Relaxed structures from a DFT study of Ga on Zr's site next to Ga on Zr's site in ZrO2 (P21/c)

They can include metastable forms and reference structures, such as a clean host or a free molecule. Learned potentials proposed many of the starting structures, and made any amorphous part.

A periodic cell (Ga2O96Zr46), relaxed in HSE06:
144
Lattice="-4.2653 -10.3944 -5.2491 4.2653 -10.3944 5.2491 -11.1837 5.1972 5.2491" pbc="T T T"
Zr -3.356 -10.198 -3.713
O -4.927 -9.06 -2.741
O -4.48 -6.53 -2.498
O -4.492 -11.723 -2.444
O -7.749 -9.47 -1.853
O -2.597 -14.682 -1.844
O -2.593 -9.496 -1.829
O -2.601 -4.294 -1.84
Zr -6.06 -10.617 -1.501
Zr -6.045 -5.409 -1.52
Zr -3.801 -13.214 -1.081
Zr -8.962 -8.009 -1.101
Zr -3.812 -8.021 -1.103
O -2.103 -17.303 -0.786
O -7.265 -12.094 -0.771
O -2.079 -12.099 -0.772
O -12.471 -6.883 -0.786
O -7.267 -6.874 -0.772
O -2.102 -6.885 -0.796
O -0.259 -19.595 -0.132
O -5.371 -14.337 -0.114
O -0.221 -14.323 -0.124
O -10.533 -9.125 -0.13
O -5.372 -9.129 -0.117
O -0.236 -9.123 -0.108
O -0.245 -3.957 -0.126
O -10.539 -3.937 -0.122
O -5.365 -3.925 -0.127
O -4.929 -11.667 0.149
O -10.104 -6.47 0.117
O -4.922 -6.46 0.112
O -3.034 -13.9 0.795
O -8.192 -8.704 0.771
O -3.041 -8.693 0.784
O -13.374 -3.501 0.776
O -8.195 -3.515 0.784
O -3.033 -3.491 0.776
Zr -1.339 -17.977 1.109
Zr -6.51 -12.789 1.103
Zr -1.329 -12.781 1.11
Zr -11.656 -7.582 1.087
Zr -6.492 -7.576 1.099
Zr -1.357 -7.547 1.089
Zr -11.654 -2.383 1.081
Zr -6.496 -2.386 1.105
Zr -1.332 -2.369 1.137
Zr -4.253 -15.381 1.531
Zr 0.892 -15.376 1.527
Zr -9.41 -10.167 1.526
Zr -4.244 -10.174 1.538
Zr 0.829 -10.116 1.511
Zr -9.398 -4.988 1.534
Zr -4.255 -4.966 1.516
Zr 0.898 -4.989 1.527
Zr -4.256 0.212 1.53
O -2.552 -16.514 1.846
O -7.708 -11.304 1.837
O -2.521 -11.296 1.842
O -2.539 -6.079 1.826
O -7.701 -0.901 1.84
O -12.833 -6.107 1.86
O -7.718 -6.135 1.873
O -2.552 -0.905 1.87
O -5.833 -14.27 2.502
O -0.669 -14.251 2.507
O -5.811 -9.065 2.507
O -0.634 -9.056 2.483
O -10.978 -9.039 2.496
O -10.971 -3.853 2.505
O -5.814 -3.866 2.494
O -0.657 -3.867 2.513
O -5.822 1.334 2.493
O -5.383 -16.923 2.738
O -5.369 -11.741 2.748
O -0.164 -11.712 2.741
O -5.361 -6.531 2.712
O -0.214 -6.543 2.749
O -10.523 -1.311 2.742
O -5.369 -1.332 2.748
O -10.507 -11.645 2.765
O -10.506 -6.522 2.758
O 1.724 -9.565 3.325
O -8.656 -14.711 3.4
O -3.491 -14.692 3.406
O -8.625 -9.472 3.403
O -3.47 -9.499 3.403
O -8.64 -4.311 3.409
O -3.475 -4.29 3.396
O -8.659 0.908 3.418
Zr -6.974 -15.82 3.709
Zr -12.081 -10.609 3.729
Zr -6.94 -10.634 3.709
Zr -1.799 -10.63 3.738
Zr -12.078 -5.418 3.726
Zr -1.774 -5.417 3.723
Zr -12.089 -0.216 3.71
Zr -6.95 -0.213 3.719
Zr -6.927 -5.462 3.764
Zr -9.86 -13.232 4.11
Ga 3.165 -10.508 4.062
Zr -9.835 -8.007 4.147
Zr 0.487 -8.034 4.149
Zr -9.831 -2.822 4.135
Zr -4.699 -2.832 4.141
Zr -4.707 -13.225 4.155
Zr 0.5 -13.19 4.162
Zr -4.693 -7.978 4.154
Zr -9.911 2.388 4.18
O -8.145 -12.11 4.442
O -2.949 -6.913 4.441
O -8.157 -1.692 4.45
O -2.994 -12.101 4.464
O 2.178 -12.027 4.506
O -8.122 -6.913 4.547
O -6.289 -9.139 5.122
O -1.088 -9.139 5.11
O -6.284 -3.927 5.094
O -5.659 -6.455 5.307
O -10.972 -11.681 5.378
O -5.815 -11.656 5.368
O -0.664 -11.666 5.377
O -0.633 -6.479 5.371
O -10.916 -6.442 5.398
O -10.953 -1.277 5.371
O -5.816 -1.26 5.37
O -10.893 3.846 5.506
O -9.115 -8.702 6.044
O -3.909 -8.727 6.002
O 1.253 -8.747 5.992
O -9.052 -3.578 6.008
O -3.946 -3.536 6.02
O -9.079 1.661 6.004
Ga -7.416 -7.931 6.123
Zr -2.24 -7.569 6.344
Zr -7.369 -2.36 6.348
Zr -5.224 -4.967 6.739
Zr -5.131 -10.149 6.786
O -8.575 -11.281 7.072
O -7.616 -6.312 7.104
O -3.498 -6.148 7.106
O -8.601 -0.923 7.104
O -6.661 -8.922 7.712
O -6.612 -3.698 7.685
O -6.667 -6.229 8.203

A periodic cell (Ga2O96Zr46, charge -2), relaxed in HSE06:
144
Lattice="-4.2653 -10.3944 -5.2491 4.2653 -10.3944 5.2491 -11.1837 5.1972 5.2491" pbc="T T T"
Zr -3.367 -10.206 -3.779
O -4.926 -9.072 -2.789
O -4.485 -6.531 -2.474
O -4.501 -11.728 -2.447
O -2.571 -14.695 -1.868
O -7.741 -9.471 -1.853
O -2.604 -9.497 -1.852
O -2.587 -4.282 -1.853
Zr -6.06 -10.628 -1.515
Zr -6.036 -5.407 -1.51
Zr -3.794 -13.235 -1.111
Zr -8.961 -8.022 -1.093
Zr -3.797 -8.029 -1.114
O -2.117 -17.293 -0.766
O -7.284 -12.064 -0.758
O -2.1 -12.1 -0.787
O -12.409 -6.884 -0.789
O -7.256 -6.885 -0.787
O -2.106 -6.884 -0.784
O -0.232 -19.706 -0.267
O -0.209 -14.351 -0.119
O -5.368 -14.324 -0.131
O -10.519 -9.15 -0.123
O -5.367 -9.128 -0.138
O -0.237 -9.127 -0.139
O -0.21 -3.972 -0.123
O -10.531 -3.938 -0.134
O -5.35 -3.913 -0.137
O -4.928 -11.664 0.142
O -10.074 -6.47 0.116
O -4.929 -6.456 0.137
O -3.027 -13.914 0.774
O -8.191 -8.714 0.768
O -3.038 -8.703 0.776
O -13.381 -3.501 0.762
O -8.188 -3.505 0.772
O -3.014 -3.505 0.757
Zr -1.369 -17.99 1.107
Zr -6.506 -12.768 1.101
Zr -1.329 -12.775 1.103
Zr -11.635 -7.578 1.096
Zr -6.509 -7.584 1.097
Zr -1.335 -7.573 1.101
Zr -11.67 -2.38 1.079
Zr -6.495 -2.369 1.102
Zr -1.304 -2.367 1.116
Zr -4.248 -15.373 1.526
Zr 0.894 -15.38 1.523
Zr -9.446 -10.225 1.544
Zr -4.248 -10.174 1.526
Zr 0.922 -10.147 1.51
Zr -9.408 -4.979 1.515
Zr -4.243 -4.955 1.516
Zr 0.984 -5.016 1.514
Zr -4.26 0.221 1.539
O -7.692 -11.296 1.847
O -2.547 -11.304 1.839
O -12.819 -6.096 1.841
O -7.704 -6.107 1.825
O -2.548 -6.102 1.838
O -7.704 -0.896 1.839
O -2.548 -16.51 1.853
O -2.563 -0.919 1.867
O -5.812 -14.252 2.495
O -0.657 -14.258 2.497
O -5.803 -9.056 2.495
O -0.673 -9.062 2.493
O -10.962 -9.014 2.503
O -10.977 -3.856 2.485
O -5.813 -3.853 2.47
O -0.63 -3.882 2.497
O -5.819 1.351 2.504
O -5.374 -16.91 2.746
O -0.21 -6.541 2.745
O -10.526 -1.311 2.746
O -5.36 -11.721 2.758
O -0.22 -11.729 2.758
O -10.496 -6.509 2.752
O -5.371 -6.525 2.767
O -5.384 -1.317 2.781
O -10.348 -11.501 2.966
O -8.65 -14.66 3.383
O -3.478 -14.68 3.403
O -3.48 -9.485 3.406
O 1.657 -9.492 3.4
O -8.575 -9.42 3.391
O -8.638 -4.295 3.376
O -3.472 -4.266 3.385
O -8.654 0.917 3.409
Zr -6.967 -15.809 3.699
Zr -12.054 -10.654 3.721
Zr -6.944 -10.612 3.732
Zr -1.779 -10.612 3.726
Zr -12.084 -5.419 3.719
Zr -6.942 -5.426 3.724
Zr -1.781 -5.41 3.712
Zr -12.074 -0.216 3.733
Zr -6.977 -0.229 3.761
Zr -9.894 -13.204 4.088
Zr -9.831 -8.02 4.144
Zr 0.473 -8.037 4.139
Zr -9.844 -2.823 4.136
Zr -4.698 -13.208 4.15
Zr 0.526 -13.173 4.152
Zr -4.702 -8.014 4.163
Zr -4.731 -2.82 4.175
Zr -9.894 2.447 4.166
O -8.159 -1.712 4.449
O -8.125 -12.098 4.466
O -2.989 -12.084 4.465
O 2.242 -12.047 4.486
O -8.156 -6.865 4.49
O -2.996 -6.881 4.463
O -6.254 -9.139 5.132
O -1.118 -9.131 5.122
O -6.238 -3.997 5.051
O -10.99 -11.725 5.431
O -5.801 -11.668 5.385
O -0.653 -11.657 5.387
O -10.963 -6.465 5.374
O -5.82 -6.49 5.427
O -0.663 -6.454 5.375
O -10.95 -1.286 5.373
O -5.885 -1.33 5.45
O -10.82 3.76 5.56
O -9.078 -8.705 6.033
O -3.917 -8.703 6.027
O 1.207 -8.712 6.03
O -9.078 -3.504 5.997
O -3.91 -3.524 6.01
O -9.027 1.652 6.008
Ga -7.504 -2.406 6.234
Zr -2.241 -7.551 6.355
Zr -7.409 -7.526 6.395
Zr -5.138 -10.156 6.785
Zr -5.223 -4.905 6.783
O -8.586 -11.295 7.089
O -8.621 -6.091 7.105
O -3.469 -6.099 7.094
O -8.485 -0.958 7.089
O -6.638 -3.536 7.564
O -6.698 -8.995 7.757
O -6.364 -6.371 8.106
Ga -7.978 -5.393 8.923

A periodic cell (Ga2O96Zr46), relaxed in DD-r2SCAN (20.6% exact exchange):
144
Lattice="-4.2734 -10.3983 -5.2344 4.2734 -10.3983 5.2344 -11.1317 5.1992 5.2344" pbc="T T T"
Zr -3.361 -10.204 -3.703
O -4.928 -9.059 -2.726
O -4.466 -6.531 -2.494
O -4.478 -11.726 -2.446
O -2.61 -14.706 -1.82
O -7.747 -9.493 -1.827
O -2.605 -9.518 -1.804
O -2.611 -4.31 -1.816
Zr -6.044 -10.613 -1.496
Zr -6.028 -5.403 -1.514
Zr -3.793 -13.211 -1.078
Zr -8.94 -8.004 -1.097
Zr -3.802 -8.015 -1.098
O -2.081 -17.326 -0.8
O -7.23 -12.117 -0.786
O -2.058 -12.122 -0.788
O -12.422 -6.906 -0.802
O -7.231 -6.894 -0.787
O -2.078 -6.905 -0.811
O -0.266 -19.606 -0.126
O -5.36 -14.342 -0.108
O -0.223 -14.328 -0.116
O -10.509 -9.128 -0.124
O -5.361 -9.131 -0.109
O -0.235 -9.127 -0.1
O -0.25 -3.954 -0.123
O -10.515 -3.939 -0.115
O -5.353 -3.925 -0.119
O -4.905 -11.667 0.142
O -10.066 -6.468 0.111
O -4.898 -6.458 0.111
O -3.035 -13.882 0.811
O -8.179 -8.682 0.788
O -3.04 -8.673 0.801
O -13.349 -3.476 0.795
O -8.182 -3.494 0.799
O -3.032 -3.47 0.792
Zr -1.326 -17.987 1.107
Zr -6.485 -12.797 1.1
Zr -1.317 -12.787 1.108
Zr -11.617 -7.589 1.086
Zr -6.466 -7.582 1.098
Zr -1.341 -7.556 1.088
Zr -11.615 -2.387 1.079
Zr -6.47 -2.389 1.103
Zr -1.32 -2.369 1.133
Zr -4.233 -15.389 1.527
Zr 0.9 -15.38 1.522
Zr -9.376 -10.173 1.521
Zr -4.225 -10.181 1.533
Zr 0.848 -10.129 1.513
Zr -9.366 -4.993 1.529
Zr -4.235 -4.97 1.514
Zr 0.902 -4.992 1.522
Zr -4.238 0.21 1.527
O -2.519 -16.498 1.824
O -7.66 -11.284 1.813
O -2.489 -11.275 1.82
O -12.772 -6.085 1.836
O -2.506 -6.06 1.805
O -7.657 -0.879 1.817
O -7.672 -6.115 1.853
O -2.521 -0.883 1.852
O -5.812 -14.272 2.502
O -0.661 -14.252 2.506
O -5.79 -9.063 2.507
O -0.619 -9.063 2.483
O -10.943 -9.041 2.496
O -10.936 -3.851 2.504
O -5.793 -3.864 2.495
O -0.649 -3.863 2.51
O -5.801 1.34 2.492
O -5.348 -16.928 2.725
O -5.333 -11.744 2.735
O -0.145 -11.717 2.732
O -10.458 -6.525 2.746
O -5.328 -6.531 2.711
O -0.194 -6.547 2.736
O -10.474 -1.311 2.729
O -5.335 -1.332 2.737
O -10.457 -11.651 2.752
O 1.733 -9.578 3.332
O -8.64 -14.741 3.415
O -3.479 -14.716 3.415
O -8.6 -9.492 3.411
O -3.461 -9.52 3.413
O -8.614 -4.328 3.415
O -3.464 -4.309 3.405
O -8.639 0.891 3.425
Zr -6.936 -15.819 3.7
Zr -12.028 -10.605 3.719
Zr -6.903 -10.631 3.7
Zr -1.775 -10.626 3.729
Zr -12.025 -5.412 3.718
Zr -1.751 -5.413 3.713
Zr -12.036 -0.207 3.699
Zr -6.915 -0.205 3.708
Zr -6.893 -5.456 3.756
Ga 3.178 -10.511 4.05
Zr -9.82 -13.23 4.102
Zr -4.676 -13.222 4.143
Zr -9.79 -8.003 4.139
Zr -4.664 -7.979 4.147
Zr 0.506 -8.031 4.137
Zr -9.787 -2.816 4.123
Zr -4.669 -2.826 4.132
Zr 0.518 -13.186 4.152
Zr -9.869 2.399 4.162
O -8.088 -12.135 4.411
O -2.95 -12.124 4.434
O -2.913 -6.93 4.414
O -8.099 -1.71 4.421
O 2.202 -12.035 4.484
O -8.069 -6.927 4.524
O -6.259 -9.143 5.113
O -1.071 -9.14 5.102
O -6.248 -3.933 5.09
O -5.769 -11.657 5.348
O -5.636 -6.469 5.314
O -0.602 -6.478 5.35
O -10.909 -11.681 5.359
O -0.633 -11.665 5.358
O -10.856 -6.441 5.378
O -10.89 -1.273 5.351
O -5.768 -1.258 5.35
O -10.834 3.857 5.476
O -9.07 -8.681 6.045
O -3.884 -8.712 6.002
O 1.261 -8.728 5.994
O -9.006 -3.563 6.004
O -3.924 -3.516 6.025
O -9.045 1.685 6.004
Ga -7.368 -7.925 6.106
Zr -2.206 -7.574 6.326
Zr -7.319 -2.363 6.333
Zr -5.187 -4.972 6.729
Zr -5.094 -10.155 6.765
O -8.503 -11.258 7.033
O -7.602 -6.314 7.086
O -3.446 -6.129 7.072
O -8.534 -0.902 7.068
O -6.62 -8.912 7.688
O -6.578 -3.7 7.676
O -6.625 -6.226 8.167

A periodic cell (Ga2O96Zr46, charge -2), relaxed in DD-r2SCAN (20.6% exact exchange):
144
Lattice="-4.2734 -10.3983 -5.2344 4.2734 -10.3983 5.2344 -11.1317 5.1992 5.2344" pbc="T T T"
Zr -3.378 -10.218 -3.765
O -4.934 -9.076 -2.77
O -4.476 -6.537 -2.472
O -4.493 -11.735 -2.444
O -2.587 -14.725 -1.846
O -7.744 -9.497 -1.828
O -2.622 -9.523 -1.826
O -2.604 -4.304 -1.828
Zr -6.05 -10.629 -1.508
Zr -6.026 -5.407 -1.504
Zr -3.791 -13.237 -1.106
Zr -8.944 -8.021 -1.088
Zr -3.796 -8.028 -1.107
O -2.104 -17.32 -0.777
O -7.258 -12.09 -0.768
O -2.084 -12.127 -0.801
O -12.365 -6.91 -0.801
O -7.226 -6.91 -0.8
O -2.091 -6.908 -0.798
O -0.249 -19.72 -0.258
O -0.218 -14.361 -0.112
O -5.362 -14.333 -0.123
O -10.498 -9.157 -0.115
O -5.363 -9.135 -0.128
O -0.246 -9.133 -0.129
O -0.219 -3.976 -0.114
O -10.512 -3.942 -0.126
O -5.346 -3.918 -0.126
O -4.909 -11.671 0.137
O -10.041 -6.472 0.112
O -4.909 -6.459 0.133
O -3.032 -13.902 0.79
O -8.181 -8.698 0.786
O -3.044 -8.688 0.794
O -13.361 -3.484 0.781
O -8.18 -3.488 0.789
O -3.019 -3.488 0.772
Zr -1.36 -18.007 1.103
Zr -6.485 -12.782 1.1
Zr -1.321 -12.786 1.101
Zr -11.599 -7.589 1.096
Zr -6.487 -7.593 1.097
Zr -1.329 -7.582 1.1
Zr -11.636 -2.389 1.078
Zr -6.474 -2.377 1.101
Zr -1.297 -2.373 1.113
Zr -4.233 -15.387 1.523
Zr 0.892 -15.393 1.521
Zr -9.415 -10.234 1.54
Zr -4.235 -10.186 1.525
Zr 0.923 -10.155 1.51
Zr -9.38 -4.987 1.512
Zr -4.23 -4.963 1.516
Zr 0.986 -5.029 1.511
Zr -4.248 0.214 1.538
O -2.521 -16.502 1.834
O -7.651 -11.282 1.827
O -2.521 -11.292 1.818
O -12.765 -6.081 1.821
O -7.663 -6.09 1.806
O -2.523 -6.086 1.818
O -7.663 -0.879 1.819
O -2.539 -0.905 1.849
O -5.796 -14.259 2.495
O -0.655 -14.263 2.499
O -5.787 -9.059 2.497
O -0.671 -9.065 2.495
O -10.931 -9.021 2.505
O -10.948 -3.859 2.486
O -5.8 -3.855 2.477
O -0.627 -3.883 2.496
O -5.805 1.35 2.506
O -5.345 -16.92 2.734
O -5.33 -11.73 2.746
O -0.203 -11.735 2.746
O -10.453 -6.517 2.74
O -0.195 -6.547 2.733
O -10.482 -1.317 2.734
O -5.341 -6.529 2.756
O -5.355 -1.322 2.771
O -10.303 -11.513 2.951
O -8.63 -14.685 3.394
O -3.472 -14.707 3.413
O -3.476 -9.511 3.416
O 1.653 -9.515 3.409
O -8.553 -9.441 3.4
O -8.621 -4.319 3.385
O -3.467 -4.286 3.394
O -8.635 0.893 3.419
Zr -6.935 -15.812 3.691
Zr -12.006 -10.66 3.709
Zr -6.912 -10.613 3.725
Zr -1.761 -10.613 3.718
Zr -12.037 -5.417 3.711
Zr -6.911 -5.421 3.718
Zr -1.763 -5.408 3.703
Zr -12.026 -0.213 3.725
Zr -6.945 -0.227 3.755
Zr -9.858 -13.207 4.081
Zr -4.673 -13.211 4.14
Zr 0.539 -13.172 4.142
Zr -9.793 -8.019 4.135
Zr 0.483 -8.038 4.13
Zr -9.803 -2.821 4.127
Zr -4.678 -8.013 4.154
Zr -4.711 -2.817 4.172
Zr -9.852 2.449 4.155
O -8.076 -12.124 4.439
O -2.952 -12.11 4.438
O -2.96 -6.904 4.436
O -8.103 -1.739 4.422
O 2.266 -12.061 4.455
O -8.104 -6.887 4.465
O -6.23 -9.143 5.128
O -1.107 -9.138 5.116
O -6.227 -3.99 5.056
O -10.935 -11.73 5.412
O -5.761 -11.672 5.365
O -0.627 -11.662 5.368
O -10.906 -6.466 5.356
O -5.78 -6.487 5.408
O -0.637 -6.457 5.356
O -10.894 -1.286 5.353
O -5.847 -1.334 5.437
O -10.765 3.762 5.539
O -9.049 -8.686 6.039
O -3.902 -8.688 6.03
O 1.207 -8.698 6.033
O -9.041 -3.489 5.996
O -3.895 -3.511 6.013
O -8.992 1.664 6.01
Ga -7.457 -2.423 6.212
Zr -2.213 -7.561 6.34
Zr -7.365 -7.535 6.38
Zr -5.102 -10.168 6.768
Zr -5.194 -4.913 6.774
O -8.522 -11.278 7.053
O -8.55 -6.069 7.075
O -3.425 -6.086 7.061
O -8.419 -0.956 7.051
O -6.611 -3.542 7.559
O -6.66 -9.001 7.744
O -6.315 -6.377 8.086
Ga -7.923 -5.39 8.896

A periodic cell (Ga2O96Zr46), relaxed in r2SCAN:
144
Lattice="-4.2817 -10.4501 -5.2588 4.2817 -10.4501 5.2588 -11.1779 5.2251 5.2588" pbc="T T T"
Zr -3.369 -10.249 -3.72
O -4.947 -9.103 -2.738
O -4.488 -11.785 -2.455
O -4.475 -6.565 -2.506
O -2.619 -14.785 -1.821
O -2.614 -9.57 -1.805
O -7.775 -9.545 -1.83
O -2.621 -4.339 -1.817
Zr -6.063 -10.672 -1.5
Zr -6.046 -5.435 -1.52
Zr -3.809 -13.282 -1.084
Zr -3.818 -8.061 -1.105
Zr -8.974 -8.049 -1.104
O -2.087 -17.417 -0.809
O -7.257 -12.183 -0.794
O -2.065 -12.187 -0.797
O -12.464 -6.944 -0.809
O -7.256 -6.933 -0.796
O -2.085 -6.946 -0.821
O -0.267 -19.7 -0.124
O -5.385 -14.415 -0.109
O -0.226 -14.4 -0.119
O -10.551 -9.174 -0.125
O -5.385 -9.179 -0.111
O -0.243 -9.172 -0.102
O -10.556 -3.957 -0.117
O -0.253 -3.976 -0.123
O -5.376 -3.946 -0.121
O -4.922 -11.727 0.145
O -10.099 -6.499 0.114
O -4.912 -6.49 0.107
O -3.048 -13.948 0.821
O -8.211 -8.723 0.797
O -3.055 -8.712 0.811
O -13.397 -3.488 0.806
O -8.212 -3.509 0.808
O -3.046 -3.481 0.801
Zr -1.331 -18.072 1.115
Zr -6.513 -12.859 1.108
Zr -1.323 -12.848 1.115
Zr -11.656 -7.621 1.094
Zr -6.488 -7.616 1.103
Zr -1.348 -7.588 1.095
Zr -11.654 -2.393 1.087
Zr -6.492 -2.398 1.111
Zr -1.324 -2.377 1.139
Zr -4.253 -15.462 1.533
Zr 0.896 -15.455 1.53
Zr -9.414 -10.218 1.527
Zr -4.245 -10.229 1.539
Zr 0.838 -10.173 1.517
Zr -9.403 -5.012 1.535
Zr -4.253 -4.991 1.516
Zr 0.9 -5.014 1.529
Zr -4.258 0.214 1.532
O -2.531 -16.577 1.827
O -7.692 -11.337 1.819
O -2.5 -11.329 1.822
O -12.819 -6.111 1.84
O -2.514 -6.082 1.803
O -7.685 -0.88 1.82
O -7.704 -6.146 1.859
O -2.531 -0.883 1.853
O -5.841 -14.344 2.512
O -0.672 -14.323 2.518
O -10.989 -9.085 2.508
O -5.819 -9.109 2.517
O -0.632 -9.106 2.493
O -10.981 -3.87 2.514
O -5.821 -3.885 2.506
O -0.659 -3.881 2.521
O -5.829 1.347 2.502
O -5.368 -17.013 2.739
O -5.354 -11.805 2.749
O -0.148 -11.777 2.744
O -5.344 -6.568 2.709
O -10.511 -1.32 2.742
O -10.494 -11.71 2.766
O -10.494 -6.559 2.761
O -0.194 -6.581 2.75
O -5.355 -1.342 2.752
O 1.731 -9.632 3.349
O -8.673 -14.812 3.434
O -3.498 -14.793 3.436
O -3.48 -9.577 3.433
O -8.635 -9.538 3.436
O -8.65 -4.354 3.437
O -3.483 -4.338 3.426
O -8.674 0.89 3.447
Zr -6.966 -15.901 3.718
Zr -12.074 -10.663 3.739
Zr -6.93 -10.687 3.72
Zr -1.786 -10.685 3.748
Zr -12.072 -5.444 3.738
Zr -1.76 -5.445 3.732
Zr -12.082 -0.215 3.72
Zr -6.941 -0.212 3.729
Zr -6.914 -5.487 3.772
Zr -9.86 -13.299 4.12
Ga 3.187 -10.565 4.073
Zr -9.828 -2.836 4.14
Zr -4.701 -13.293 4.16
Zr 0.513 -13.256 4.168
Zr 0.5 -8.077 4.155
Zr -9.834 -8.044 4.157
Zr -4.686 -8.02 4.158
Zr -4.694 -2.848 4.152
Zr -9.907 2.404 4.184
O -8.121 -12.196 4.429
O -2.966 -12.19 4.45
O -2.919 -6.977 4.421
O -8.135 -1.721 4.437
O 2.209 -12.105 4.491
O -8.1 -6.96 4.555
O -6.292 -9.184 5.14
O -1.083 -9.189 5.124
O -6.289 -3.948 5.113
O -5.623 -6.48 5.304
O -10.953 -11.737 5.385
O -5.791 -11.711 5.374
O -0.638 -11.724 5.385
O -10.901 -6.47 5.402
O -0.607 -6.51 5.377
O -10.933 -1.279 5.377
O -5.794 -1.262 5.377
O -10.877 3.88 5.503
O -3.907 -8.751 6.033
O 1.257 -8.768 6.027
O -9.049 -3.579 6.037
O -9.084 1.697 6.041
O -9.124 -8.71 6.088
Ga -7.41 -7.974 6.146
O -3.953 -3.533 6.059
Zr -2.221 -7.607 6.357
Zr -7.353 -2.37 6.365
Zr -5.119 -10.202 6.795
Zr -5.23 -5.001 6.758
O -8.541 -11.306 7.059
O -7.569 -6.31 7.079
O -3.47 -6.157 7.099
O -8.573 -0.902 7.096
O -6.657 -8.955 7.727
O -6.622 -3.719 7.717
O -6.631 -6.258 8.231

A periodic cell (Ga2O96Zr46, charge -2), relaxed in r2SCAN:
144
Lattice="-4.2817 -10.4501 -5.2588 4.2817 -10.4501 5.2588 -11.1779 5.2251 5.2588" pbc="T T T"
Zr -3.387 -10.265 -3.784
O -4.951 -9.121 -2.784
O -4.502 -11.794 -2.455
O -4.486 -6.57 -2.482
O -2.594 -14.802 -1.85
O -2.629 -9.574 -1.83
O -7.769 -9.547 -1.831
O -2.612 -4.33 -1.831
Zr -6.067 -10.687 -1.513
Zr -6.043 -5.438 -1.508
Zr -3.805 -13.309 -1.114
Zr -8.976 -8.066 -1.095
Zr -3.81 -8.073 -1.115
O -2.109 -17.411 -0.784
O -7.283 -12.153 -0.777
O -2.09 -12.191 -0.81
O -12.406 -6.949 -0.811
O -7.25 -6.947 -0.808
O -2.097 -6.946 -0.807
O -0.248 -19.818 -0.257
O -5.385 -14.405 -0.125
O -0.222 -14.434 -0.114
O -10.538 -9.204 -0.117
O -5.386 -9.181 -0.13
O -0.252 -9.18 -0.132
O -10.552 -3.962 -0.128
O -0.222 -3.997 -0.116
O -5.369 -3.937 -0.128
O -4.923 -11.728 0.139
O -10.073 -6.503 0.114
O -4.923 -6.49 0.135
O -3.044 -13.968 0.798
O -8.212 -8.738 0.796
O -3.056 -8.728 0.802
O -13.408 -3.498 0.79
O -8.21 -3.501 0.799
O -3.031 -3.503 0.781
Zr -1.365 -18.091 1.112
Zr -6.507 -12.84 1.107
Zr -1.326 -12.846 1.109
Zr -11.639 -7.622 1.104
Zr -6.51 -7.626 1.105
Zr -1.334 -7.615 1.107
Zr -11.676 -2.395 1.085
Zr -6.497 -2.384 1.109
Zr -1.302 -2.38 1.119
Zr -4.252 -15.459 1.528
Zr 0.891 -15.464 1.526
Zr -9.453 -10.282 1.545
Zr -4.254 -10.232 1.529
Zr 0.918 -10.202 1.513
Zr -9.417 -5.007 1.517
Zr -4.249 -4.982 1.52
Zr 0.987 -5.05 1.516
Zr -4.266 0.22 1.543
O -2.533 -16.58 1.838
O -7.68 -11.335 1.831
O -2.533 -11.345 1.822
O -12.812 -6.107 1.824
O -7.692 -6.116 1.81
O -2.535 -6.113 1.821
O -7.692 -0.879 1.823
O -2.549 -0.905 1.853
O -5.823 -14.329 2.506
O -0.664 -14.333 2.51
O -10.976 -9.067 2.515
O -5.814 -9.104 2.508
O -0.681 -9.11 2.505
O -10.994 -3.877 2.495
O -5.827 -3.873 2.489
O -0.636 -3.902 2.506
O -5.832 1.358 2.516
O -5.363 -17.005 2.749
O -0.197 -6.58 2.747
O -10.52 -1.325 2.748
O -5.349 -11.79 2.76
O -0.205 -11.794 2.76
O -10.49 -6.551 2.755
O -5.361 -6.563 2.77
O -5.374 -1.329 2.786
O -10.34 -11.574 2.963
O -8.665 -14.762 3.415
O -3.489 -14.784 3.434
O -3.492 -9.561 3.436
O 1.651 -9.565 3.428
O -8.588 -9.493 3.423
O -8.657 -4.344 3.407
O -3.484 -4.311 3.415
O -8.671 0.894 3.44
Zr -6.962 -15.895 3.711
Zr -12.052 -10.719 3.728
Zr -6.938 -10.67 3.744
Zr -1.77 -10.671 3.738
Zr -6.938 -5.454 3.738
Zr -12.083 -5.45 3.73
Zr -1.772 -5.439 3.722
Zr -12.072 -0.218 3.744
Zr -6.973 -0.232 3.773
Zr -9.898 -13.276 4.099
Zr 0.477 -8.082 4.148
Zr -9.849 -2.84 4.142
Zr -4.697 -13.281 4.158
Zr 0.535 -13.242 4.16
Zr -9.836 -8.065 4.153
Zr -4.701 -8.058 4.17
Zr -4.734 -2.836 4.188
Zr -9.895 2.457 4.173
O -8.139 -1.751 4.437
O -8.108 -12.188 4.454
O -2.969 -12.174 4.454
O 2.267 -12.126 4.471
O -8.139 -6.925 4.481
O -2.976 -6.941 4.452
O -1.12 -9.184 5.139
O -6.262 -4.009 5.082
O -6.261 -9.188 5.15
O -10.976 -11.787 5.438
O -5.785 -11.728 5.392
O -0.633 -11.719 5.395
O -10.949 -6.498 5.382
O -5.803 -6.518 5.434
O -0.642 -6.488 5.382
O -10.938 -1.292 5.379
O -5.873 -1.34 5.463
O -10.808 3.783 5.563
O -9.086 -3.502 6.028
O -3.918 -3.526 6.045
O -9.032 1.677 6.044
O -9.09 -8.724 6.073
O -3.924 -8.728 6.062
O 1.205 -8.739 6.065
Ga -7.49 -2.435 6.239
Zr -7.397 -7.568 6.411
Zr -2.226 -7.594 6.371
Zr -5.131 -10.214 6.797
Zr -5.22 -4.936 6.804
O -8.561 -11.33 7.079
O -8.589 -6.093 7.102
O -3.445 -6.113 7.09
O -8.46 -0.957 7.081
O -6.649 -3.564 7.599
O -6.696 -9.044 7.778
O -6.343 -6.411 8.123
Ga -7.96 -5.417 8.935
